First-principles data

CsHf2Se3F3 (space group P-3) | r2SCAN meta-GGA | electronic permittivity 5.62